Relaxed structures from a DFT study of P substituting for Sc at the coincidence interface of Al3Sc(111) with Ti(0001)

They can include metastable forms and reference structures, such as a clean host or a free molecule. Learned potentials proposed many of the starting structures, and made any amorphous part.

A periodic cell (Al54PSc17Ti48), relaxed in r2SCAN with the first 24 atoms held:
120
Lattice="8.6688 5.0049 0 -8.6688 5.0049 0 -2.8896 1.6683 23.6332" pbc="T T T"
Ti -2.883 1.686 19.965
Ti -1.45 4.169 19.965
Ti -8.686 6.691 19.965
Ti -5.773 6.691 19.965
Ti -2.906 6.691 19.965
Ti 0.006 6.691 19.965
Ti 2.873 6.691 19.965
Ti -4.34 9.174 19.965
Ti 1.44 9.174 19.965
Ti -4.34 4.182 20.167
Ti 1.44 4.182 20.167
Ti -1.45 9.187 20.167
Al -2.848 3.321 22.355
Al -0.052 3.321 22.355
Al -10.119 5.904 22.355
Al -4.34 5.904 22.355
Al 1.44 5.904 22.355
Al -5.738 8.326 22.355
Al -2.941 8.326 22.355
Al 0.041 8.326 22.355
Al 2.838 8.326 22.355
Sc -7.229 5.851 22.47
Sc -1.45 5.851 22.47
Sc 4.329 5.851 22.47
Al 1.44 2.492 1.128
Al -8.657 5.026 1.129
Al -5.802 5.026 1.129
Al -2.878 5.025 1.124
Al -0.022 5.026 1.123
Al 2.901 5.026 1.124
Al 5.757 5.026 1.123
Al -1.45 7.496 1.122
Al 4.33 7.496 1.122
Sc -1.451 2.513 1.151
Sc -4.338 7.519 1.151
Sc 1.44 7.516 1.151
Al -1.449 0.85 3.522
Al -5.788 3.346 3.523
Al -2.892 3.345 3.518
Al -0.008 3.345 3.522
Al 2.889 3.345 3.522
Sc -1.449 5.85 3.494
Sc 4.33 5.85 3.493
Sc -7.229 5.85 3.512
Al -4.339 5.855 3.522
Al 1.441 5.854 3.517
Al -2.896 8.351 3.518
Al 0.001 8.35 3.523
Al -2.891 1.68 5.877
Al -0.009 1.683 5.897
Al -7.228 4.176 5.897
Sc -4.337 4.182 5.898
Al -1.446 4.181 5.877
Sc 1.442 4.182 5.898
Al 4.33 4.18 5.877
Al -5.778 6.687 5.898
Al -2.894 6.684 5.877
Al -0.002 6.686 5.877
Al 2.884 6.687 5.877
Sc -1.449 9.187 5.897
Sc -1.479 2.533 8.237
Sc -4.306 7.537 8.236
Sc 1.443 7.485 8.237
Al -4.359 2.545 8.272
Al -2.929 5.02 8.272
Al 0.012 4.983 8.272
Al 2.872 4.983 8.272
Al 5.814 5.02 8.273
Al -1.426 7.549 8.271
Al 1.442 2.463 8.359
Al -8.626 5.043 8.358
Al -5.828 5.042 8.36
Sc -1.447 5.852 10.549
Sc 4.333 5.851 10.549
Al -1.373 0.843 10.652
Al 0.038 3.287 10.654
Al 2.846 3.285 10.653
Al -5.814 3.413 10.652
Al -2.992 3.405 10.661
Al 1.442 5.736 10.662
Al -4.412 5.846 10.652
Al -2.792 8.41 10.659
Al 0.031 8.419 10.653
P -7.217 5.866 11.184
Ti -1.52 2.555 12.871
Ti 1.442 7.436 12.872
Ti -4.264 7.56 12.869
Ti -4.379 2.541 13.025
Ti -5.75 4.998 13.039
Ti -2.936 5.041 13.027
Ti -0.002 4.968 13.027
Ti 2.887 4.966 13.026
Ti -1.403 7.548 13.026
Ti -7.226 7.56 13.044
Ti -2.846 10.045 13.027
Ti -0.03 10.006 13.035
Ti -8.705 6.707 15.237
Ti -5.747 6.707 15.238
Ti 1.443 9.15 15.236
Ti -2.883 1.694 15.273
Ti -1.451 4.168 15.271
Ti -2.902 6.7 15.271
Ti 0.012 6.691 15.273
Ti 2.872 6.691 15.271
Ti -4.331 9.172 15.271
Ti -4.339 4.187 15.372
Ti 1.443 4.184 15.373
Ti -1.442 9.193 15.371
Ti -1.445 2.51 17.633
Ti -4.344 7.515 17.633
Ti 1.44 7.522 17.634
Ti -4.338 2.543 17.745
Ti -5.757 5 17.74
Ti -2.917 4.999 17.743
Ti 0.021 5.002 17.745
Ti 2.861 5.003 17.744
Ti -7.229 7.547 17.739
Ti -1.452 7.548 17.745
Ti -2.87 10.004 17.745
Ti -0.03 10.006 17.738

A periodic cell (Al54PSc17Ti48), relaxed in r2SCAN with the first 24 atoms held:
120
Lattice="8.6688 5.0049 0 -8.6688 5.0049 0 -2.8896 1.6683 23.6332" pbc="T T T"
Ti -2.883 1.686 19.965
Ti -1.45 4.169 19.965
Ti -8.686 6.691 19.965
Ti -5.773 6.691 19.965
Ti -2.906 6.691 19.965
Ti 0.006 6.691 19.965
Ti 2.873 6.691 19.965
Ti -4.34 9.174 19.965
Ti 1.44 9.174 19.965
Ti -4.34 4.182 20.167
Ti 1.44 4.182 20.167
Ti -1.45 9.187 20.167
Al -2.848 3.321 22.355
Al -0.052 3.321 22.355
Al -10.119 5.904 22.355
Al -4.34 5.904 22.355
Al 1.44 5.904 22.355
Al -5.738 8.326 22.355
Al -2.941 8.326 22.355
Al 0.041 8.326 22.355
Al 2.838 8.326 22.355
Sc -7.229 5.851 22.47
Sc -1.45 5.851 22.47
Sc 4.329 5.851 22.47
Al 1.44 2.495 1.12
Al -8.658 5.029 1.122
Al -5.803 5.029 1.117
Al -2.879 5.026 1.117
Al -0.022 5.026 1.116
Al 2.903 5.028 1.117
Al 5.758 5.03 1.121
Sc -4.338 7.52 1.145
Al -1.449 7.5 1.113
Sc 1.439 7.519 1.145
Al 4.33 7.5 1.12
Sc -1.45 2.515 1.155
Al -1.449 0.86 3.53
Al -5.791 3.346 3.506
Al 2.894 3.345 3.506
Al -2.89 3.352 3.517
Al -0.008 3.352 3.518
Sc -7.225 5.854 3.489
Al -4.335 5.859 3.506
Sc -1.449 5.861 3.465
Al 1.436 5.859 3.506
Sc 4.327 5.854 3.488
Al -2.894 8.362 3.507
Al -0.004 8.361 3.506
Al -2.857 1.716 5.928
Al -0.039 1.717 5.929
Al -1.449 4.134 5.895
Al -7.245 4.19 5.874
Sc -4.373 4.187 5.864
Sc 1.478 4.186 5.863
Al 4.35 4.19 5.874
Al -5.782 6.692 5.872
Al -2.885 6.681 5.855
Al -0.01 6.681 5.854
Al 2.887 6.692 5.872
Sc -1.448 9.184 5.885
Al -4.271 2.505 8.248
Al 1.376 2.505 8.25
Al -2.979 5.045 8.167
Al 0.086 5.047 8.167
Sc -4.328 7.522 8.231
Sc 1.434 7.522 8.231
Al -1.447 7.565 8.243
Al -5.764 4.995 8.262
Al 2.87 4.995 8.261
Al -8.723 5.074 8.275
Al 5.831 5.075 8.275
P -1.444 3.332 8.894
Sc -1.445 5.79 10.484
Al -5.727 3.352 10.638
Al 2.834 3.352 10.638
Sc -7.189 5.806 10.555
Sc 4.297 5.806 10.556
Al -2.845 8.352 10.647
Al -0.048 8.352 10.648
Al -4.327 5.785 10.653
Al 1.435 5.784 10.653
Al 7.222 5.776 10.671
Al -3 3.359 10.78
Al 0.107 3.359 10.782
Ti -4.35 7.516 12.842
Ti 1.455 7.515 12.842
Ti -1.448 2.485 12.937
Ti -5.748 4.99 13.046
Ti -2.889 5.009 13.044
Ti -0.005 5.01 13.043
Ti 2.856 4.991 13.046
Ti -1.447 7.54 13.03
Ti -7.216 7.5 13.084
Ti 4.323 7.5 13.083
Ti -2.889 9.992 13.057
Ti -0.005 9.993 13.056
Ti -2.876 1.672 15.297
Ti -1.447 4.155 15.292
Ti -8.689 6.677 15.296
Ti -5.749 6.685 15.281
Ti -2.913 6.7 15.26
Ti 0.017 6.699 15.261
Ti 2.853 6.686 15.28
Ti -4.342 9.15 15.268
Ti 1.448 9.151 15.267
Ti -4.327 4.172 15.381
Ti 1.432 4.173 15.38
Ti -1.447 9.178 15.38
Ti -1.45 2.508 17.646
Ti -4.337 7.512 17.636
Ti 1.437 7.512 17.636
Ti -5.761 4.995 17.744
Ti -2.92 4.998 17.744
Ti 0.022 4.998 17.745
Ti 2.862 4.995 17.743
Ti -1.45 7.538 17.743
Ti -2.869 9.997 17.748
Ti -0.029 9.998 17.747
Ti -4.341 2.539 17.751
Ti -7.228 7.544 17.752

A slab (Al54PSc17Ti48, net moment 11 μB), relaxed in r2SCAN with the first 24 atoms held:
120
Lattice="8.6688 5.0049 0 -8.6688 5.0049 0 0 0 34.34" pbc="T T F"
Ti -2.883 1.686 13.433
Ti -0.016 1.686 13.433
Ti 2.897 1.686 13.433
Ti -1.449 4.169 13.433
Ti 4.33 4.169 13.433
Ti -2.906 6.691 13.433
Ti 0.007 6.691 13.433
Ti 2.873 6.691 13.433
Ti 1.44 9.174 13.433
Ti -4.339 4.182 13.634
Ti 1.44 4.182 13.634
Ti 7.22 4.182 13.634
Al -1.449 0.899 15.823
Al -2.848 3.321 15.823
Al -0.051 3.321 15.823
Al 2.932 3.321 15.823
Al 5.728 3.321 15.823
Al -4.339 5.904 15.823
Al 1.44 5.904 15.823
Al 0.042 8.326 15.823
Al 2.839 8.326 15.823
Sc 1.44 0.845 15.938
Sc -1.449 5.85 15.938
Sc 4.33 5.85 15.938
P -7.226 5.06 4.879
Ti 1.441 7.745 6.194
Ti 1.442 2.309 6.314
Ti -2.833 5.023 6.511
Ti 0.046 4.991 6.508
Ti 2.838 4.991 6.508
Ti 5.715 5.023 6.51
Ti -4.267 2.516 6.561
Ti -1.434 2.529 6.569
Ti 4.316 2.529 6.568
Ti -1.519 7.521 6.561
Ti -5.651 4.972 6.67
Ti 8.535 4.972 6.668
Ti 0.06 6.732 8.614
Ti 2.822 6.732 8.614
Ti 1.441 4.124 8.712
Ti -1.438 4.239 8.745
Ti 4.321 4.239 8.745
Ti 0.036 1.717 8.759
Ti 2.848 1.718 8.76
Ti -4.248 4.162 8.839
Ti 7.131 4.163 8.839
Ti -2.935 6.648 8.756
Ti 5.816 6.648 8.756
Ti 1.441 9.144 8.776
Ti -1.449 2.52 11.139
Ti 4.332 2.52 11.14
Ti 1.441 7.502 11.086
Ti -4.355 2.529 11.215
Ti 1.441 2.545 11.197
Ti -5.745 5.006 11.22
Ti -2.925 4.984 11.236
Ti 0.033 4.998 11.21
Ti 2.849 4.998 11.21
Ti 5.808 4.984 11.236
Ti 8.628 5.006 11.22
Ti -1.431 7.534 11.215
Al -2.876 1.691 18.223
Al -0.022 1.691 18.225
Al 2.902 1.691 18.221
Sc -4.34 4.183 18.249
Al -1.45 4.161 18.222
Sc 1.44 4.183 18.249
Al 4.33 4.161 18.22
Sc 7.219 4.182 18.249
Al -2.911 6.696 18.222
Al 0.012 6.696 18.222
Al 2.868 6.695 18.223
Al 1.439 9.166 18.221
Al -0.009 0.014 20.618
Al -4.34 2.521 20.617
Sc -1.451 2.517 20.595
Al 1.438 2.521 20.617
Sc 4.328 2.517 20.59
Al -5.784 5.019 20.615
Al -2.897 5.018 20.617
Al -0.005 5.019 20.616
Al 2.881 5.019 20.615
Al 5.775 5.019 20.617
Al -1.45 7.526 20.615
Sc 1.439 7.522 20.59
Al -1.452 0.853 22.983
Sc 1.432 0.855 22.986
Al 2.879 3.35 22.97
Al -5.782 3.351 22.966
Al -2.894 3.353 22.983
Al -0.009 3.352 22.983
Al 5.77 3.359 22.968
Al -4.337 5.854 22.969
Sc -1.453 5.851 22.988
Al 1.433 5.855 22.967
Sc 4.332 5.86 22.987
Al -0.005 8.364 22.968
Sc -4.357 4.198 25.298
Sc 1.447 4.199 25.298
Sc 7.214 4.176 25.299
Al 2.85 1.679 25.366
Al -7.241 4.222 25.361
Al 4.331 4.221 25.363
Al -2.88 6.674 25.364
Al -0.03 6.673 25.362
Al 2.908 6.685 25.363
Al -2.874 1.703 25.478
Al -0.035 1.703 25.475
Al -1.454 4.161 25.477
Al 1.47 2.454 27.721
Sc 4.322 2.528 27.657
Al -8.599 5.036 27.716
Al 5.685 5.032 27.72
Al -2.86 5.097 27.721
Al -0.052 5.098 27.717
Sc 1.433 7.533 27.654
Al 4.285 7.459 27.719
Al -5.789 5.029 27.826
Al 2.875 5.029 27.828
Al -1.455 7.537 27.827

A slab (Al54PSc17Ti48, net moment 13.1 μB), relaxed in r2SCAN with the first 24 atoms held:
120
Lattice="8.6688 5.0049 0 -8.6688 5.0049 0 0 0 34.34" pbc="T T F"
Ti -2.883 1.686 13.433
Ti -0.016 1.686 13.433
Ti 2.897 1.686 13.433
Ti -1.449 4.169 13.433
Ti 4.33 4.169 13.433
Ti -2.906 6.691 13.433
Ti 0.007 6.691 13.433
Ti 2.873 6.691 13.433
Ti 1.44 9.174 13.433
Ti -4.339 4.182 13.634
Ti 1.44 4.182 13.634
Ti 7.22 4.182 13.634
Al -1.449 0.899 15.823
Al -2.848 3.321 15.823
Al -0.051 3.321 15.823
Al 2.932 3.321 15.823
Al 5.728 3.321 15.823
Al -4.339 5.904 15.823
Al 1.44 5.904 15.823
Al 0.042 8.326 15.823
Al 2.839 8.326 15.823
Sc 1.44 0.845 15.938
Sc -1.449 5.85 15.938
Sc 4.33 5.85 15.938
Ti -0.008 0.007 6.525
Ti -4.338 2.518 6.524
Ti -1.449 2.512 6.497
Ti 1.441 2.518 6.524
Ti 4.33 2.512 6.497
Ti -5.779 5.012 6.525
Ti -2.898 5.012 6.524
Ti 0 5.012 6.525
Ti 2.881 5.012 6.525
Ti 5.779 5.012 6.525
Ti -1.449 7.523 6.524
Ti 1.441 7.517 6.497
Ti -2.892 1.681 8.726
Ti -0.006 1.68 8.725
Ti 2.887 1.681 8.726
Ti -7.228 4.178 8.726
Ti -1.449 4.178 8.726
Ti 4.33 4.179 8.726
Ti -2.895 6.685 8.725
Ti -0.002 6.686 8.725
Ti 2.884 6.685 8.725
Ti -4.339 4.182 8.771
Ti 1.44 4.182 8.771
Ti 7.22 4.182 8.771
Ti -1.448 2.512 11.128
Ti 4.331 2.512 11.129
Ti 1.441 7.517 11.129
Ti -4.338 2.548 11.215
Ti 1.441 2.548 11.215
Ti -5.751 4.996 11.215
Ti -2.924 4.996 11.215
Ti 0.027 4.997 11.215
Ti 2.855 4.996 11.215
Ti 5.807 4.997 11.215
Ti 8.634 4.997 11.215
Ti -1.448 7.554 11.215
Al -2.878 1.692 18.225
Al -0.021 1.691 18.226
Al 2.903 1.691 18.218
Al -1.452 4.163 18.227
Sc 1.44 4.185 18.246
Al 4.328 4.163 18.22
Sc 7.218 4.181 18.247
Al -2.911 6.696 18.224
Al 0.01 6.697 18.223
Al 2.867 6.696 18.222
Al 1.439 9.166 18.219
Sc -4.338 4.183 18.251
Al -0.013 0.012 20.611
Al -4.342 2.523 20.622
Sc -1.456 2.518 20.608
Al 1.435 2.523 20.606
Sc 4.326 2.515 20.588
Al -5.777 5.016 20.615
Al -2.9 5.019 20.629
Al -0.01 5.021 20.619
Al 2.878 5.02 20.609
Al 5.771 5.019 20.614
Al -1.453 7.525 20.614
Sc 1.439 7.525 20.592
Al -1.45 0.85 22.976
Sc 1.439 0.85 22.951
Al -2.897 3.349 23.024
Al -5.77 3.362 22.988
Al 0.002 3.353 22.968
Al 2.873 3.353 22.953
Al 5.765 3.362 22.967
Al -4.343 5.847 22.987
Sc -1.468 5.857 23.001
Al 1.421 5.866 22.971
Sc 4.317 5.861 22.976
Al -0.01 8.365 22.963
Al 2.834 1.681 25.342
Al -7.238 4.227 25.344
Sc 1.46 4.219 25.295
Al 4.32 4.223 25.32
Sc 7.208 4.182 25.297
Al -2.872 1.675 25.445
Al -0.007 1.693 25.383
Al -1.403 4.14 25.4
Sc -4.338 4.212 25.376
Al -2.898 6.7 25.386
Al -0.047 6.681 25.36
Al 2.905 6.708 25.368
Sc 4.23 2.601 27.632
P -2.245 3.243 27.61
Al 0.011 0.069 27.669
Al 1.366 2.504 27.671
Al -0.041 5.049 27.704
Al 5.677 5.009 27.661
Sc 1.379 7.557 27.655
Al 2.853 5.076 27.834
Al 4.144 7.482 27.824
Al -1.511 7.574 27.836
Al -5.898 5.099 27.851
Al -3.094 5.354 27.983

A slab (Al54PSc17Ti48, net moment 11 μB), relaxed in r2SCAN with the first 24 atoms held:
120
Lattice="8.6688 5.0049 0 -8.6688 5.0049 0 0 0 34.34" pbc="T T F"
Ti -2.883 1.686 13.433
Ti -0.016 1.686 13.433
Ti 2.897 1.686 13.433
Ti -1.449 4.169 13.433
Ti 4.33 4.169 13.433
Ti -2.906 6.691 13.433
Ti 0.007 6.691 13.433
Ti 2.873 6.691 13.433
Ti 1.44 9.174 13.433
Ti -4.339 4.182 13.634
Ti 1.44 4.182 13.634
Ti 7.22 4.182 13.634
Al -1.449 0.899 15.823
Al -2.848 3.321 15.823
Al -0.051 3.321 15.823
Al 2.932 3.321 15.823
Al 5.728 3.321 15.823
Al -4.339 5.904 15.823
Al 1.44 5.904 15.823
Al 0.042 8.326 15.823
Al 2.839 8.326 15.823
Sc 1.44 0.845 15.938
Sc -1.449 5.85 15.938
Sc 4.33 5.85 15.938
P 2.124 1.234 4.877
Ti 4.134 2.397 6.191
Ti 0.173 0.109 6.313
Ti 5.82 4.983 6.508
Ti -0.041 5.06 6.508
Ti 4.353 7.46 6.509
Ti -1.454 7.569 6.508
Ti -1.457 2.489 6.571
Ti -2.862 4.951 6.562
Ti 2.847 5.071 6.562
Ti 1.419 7.519 6.567
Ti 1.412 2.645 6.666
Ti -5.681 4.921 6.669
Ti 4.322 4.1 8.615
Ti -2.967 6.713 8.616
Ti 7.27 4.209 8.711
Ti 5.729 6.644 8.746
Ti -0.059 6.662 8.743
Ti -0.017 1.624 8.759
Ti 2.922 1.7 8.774
Ti -4.276 4.112 8.839
Ti -1.397 4.162 8.756
Ti 1.412 4.266 8.839
Ti 2.896 6.736 8.755
Ti 1.388 9.197 8.759
Ti -1.456 2.509 11.14
Ti 4.343 2.519 11.086
Ti 1.435 7.512 11.14
Ti 1.431 2.549 11.221
Ti -4.329 2.555 11.236
Ti -5.757 4.987 11.219
Ti -2.916 5.021 11.215
Ti 0.038 5.002 11.235
Ti 2.88 4.991 11.215
Ti 5.808 4.991 11.21
Ti 8.636 4.998 11.197
Ti -1.453 7.558 11.211
Al -2.877 1.692 18.223
Al -0.022 1.691 18.225
Al 2.903 1.692 18.221
Sc -4.339 4.184 18.249
Al -1.45 4.161 18.222
Sc 1.44 4.183 18.249
Al 4.33 4.161 18.22
Sc 7.219 4.183 18.249
Al -2.911 6.696 18.223
Al 0.013 6.697 18.222
Al 2.868 6.696 18.223
Al 1.439 9.166 18.221
Al -0.009 0.014 20.618
Al -4.34 2.521 20.617
Sc -1.451 2.518 20.595
Al 1.438 2.521 20.618
Sc 4.328 2.517 20.59
Al -5.784 5.019 20.615
Al -2.897 5.018 20.617
Al -0.005 5.019 20.617
Al 2.881 5.019 20.616
Al 5.775 5.02 20.617
Al -1.45 7.526 20.615
Sc 1.439 7.522 20.589
Al -1.452 0.854 22.983
Sc 1.432 0.856 22.987
Al 2.879 3.35 22.97
Al -5.782 3.351 22.966
Al -2.894 3.353 22.983
Al -0.009 3.353 22.982
Al 5.77 3.359 22.968
Al -4.337 5.855 22.969
Sc -1.453 5.851 22.988
Al 1.433 5.856 22.968
Sc 4.332 5.86 22.988
Al -0.005 8.364 22.968
Sc -4.357 4.198 25.298
Sc 1.447 4.199 25.298
Sc 7.215 4.176 25.299
Al 2.851 1.68 25.367
Al -7.241 4.222 25.362
Al 4.331 4.222 25.363
Al -2.88 6.674 25.364
Al -0.03 6.674 25.363
Al 2.908 6.686 25.364
Al -2.874 1.703 25.479
Al -0.035 1.703 25.475
Al -1.454 4.161 25.478
Al 1.47 2.455 27.72
Sc 4.323 2.528 27.658
Al -8.599 5.036 27.716
Al 5.686 5.032 27.719
Al -2.861 5.097 27.721
Al -0.051 5.097 27.717
Sc 1.433 7.534 27.655
Al 4.285 7.461 27.719
Al -5.789 5.029 27.824
Al 2.875 5.03 27.826
Al -1.455 7.536 27.826

A slab (Al54PSc17Ti48, net moment 13 μB), relaxed in r2SCAN with the first 24 atoms held:
120
Lattice="8.6688 5.0049 0 -8.6688 5.0049 0 0 0 34.34" pbc="T T F"
Ti -2.883 1.686 13.433
Ti -0.016 1.686 13.433
Ti 2.897 1.686 13.433
Ti -1.449 4.169 13.433
Ti 4.33 4.169 13.433
Ti -2.906 6.691 13.433
Ti 0.007 6.691 13.433
Ti 2.873 6.691 13.433
Ti 1.44 9.174 13.433
Ti -4.339 4.182 13.634
Ti 1.44 4.182 13.634
Ti 7.22 4.182 13.634
Al -1.449 0.899 15.823
Al -2.848 3.321 15.823
Al -0.051 3.321 15.823
Al 2.932 3.321 15.823
Al 5.728 3.321 15.823
Al -4.339 5.904 15.823
Al 1.44 5.904 15.823
Al 0.042 8.326 15.823
Al 2.839 8.326 15.823
Sc 1.44 0.845 15.938
Sc -1.449 5.85 15.938
Sc 4.33 5.85 15.938
Ti -0.008 0.007 6.524
Ti -4.338 2.518 6.524
Ti -1.449 2.512 6.497
Ti 1.441 2.518 6.524
Ti 4.33 2.512 6.497
Ti -5.779 5.012 6.525
Ti -2.898 5.012 6.524
Ti 0 5.012 6.525
Ti 2.881 5.012 6.525
Ti 5.779 5.012 6.525
Ti -1.449 7.523 6.524
Ti 1.441 7.517 6.497
Ti -2.892 1.68 8.726
Ti -0.005 1.68 8.725
Ti 2.887 1.68 8.726
Ti -7.228 4.178 8.726
Ti -1.449 4.178 8.726
Ti 4.33 4.178 8.726
Ti -2.895 6.685 8.725
Ti -0.002 6.685 8.725
Ti 2.884 6.685 8.725
Ti -4.339 4.182 8.77
Ti 1.44 4.182 8.77
Ti 7.22 4.182 8.771
Ti -1.449 2.512 11.129
Ti 4.331 2.512 11.129
Ti 1.441 7.517 11.129
Ti -4.338 2.548 11.215
Ti 1.441 2.548 11.215
Ti -5.752 4.996 11.215
Ti -2.924 4.996 11.215
Ti 0.027 4.997 11.215
Ti 2.855 4.996 11.215
Ti 5.807 4.996 11.215
Ti 8.634 4.996 11.215
Ti -1.448 7.553 11.215
Al -2.878 1.692 18.224
Al -0.022 1.691 18.226
Al 2.901 1.692 18.219
Sc -4.339 4.186 18.248
Al -1.45 4.162 18.229
Sc 1.439 4.186 18.248
Al 4.33 4.161 18.219
Sc 7.219 4.181 18.247
Al -2.908 6.694 18.226
Al 0.009 6.695 18.225
Al 2.868 6.697 18.22
Al 1.438 9.167 18.221
Al -0.012 0.01 20.613
Al -4.338 2.526 20.613
Sc -1.452 2.515 20.6
Al 1.435 2.524 20.613
Sc 4.328 2.516 20.589
Al -5.781 5.019 20.609
Al -2.891 5.02 20.63
Al -0.012 5.02 20.631
Al 2.877 5.018 20.61
Al 5.776 5.015 20.612
Al -1.451 7.518 20.628
Sc 1.438 7.521 20.59
Al -1.454 0.845 22.972
Sc 1.445 0.852 22.964
Al -2.91 3.349 22.986
Al 0.005 3.349 22.984
Al -5.782 3.358 22.956
Al 2.876 3.359 22.954
Al 5.778 3.354 22.965
Al -4.33 5.864 22.975
Al 1.423 5.864 22.974
Sc 4.317 5.858 22.962
Al -0.013 8.358 22.968
Sc -1.454 5.83 23.058
Al 2.858 1.721 25.344
Al -7.244 4.243 25.333
Sc -4.384 4.235 25.291
Sc 1.473 4.234 25.291
Al 4.334 4.242 25.331
Sc 7.215 4.195 25.292
Al 2.899 6.727 25.345
Al -2.894 1.714 25.408
Al -0.015 1.716 25.408
Al -2.887 6.691 25.411
Al -0.025 6.689 25.412
Al -1.454 4.089 25.671
Al 5.704 5.078 27.649
Al 0.051 0.078 27.652
Al -4.279 2.548 27.67
Al 1.373 2.547 27.666
Sc 4.279 2.628 27.659
Sc 1.473 7.629 27.665
Al -5.838 5.159 27.822
Al 2.921 5.158 27.829
Al 0.133 5.241 27.909
Al -3.056 5.258 27.916
Al -1.458 7.629 27.863
P -1.479 3.519 28.089
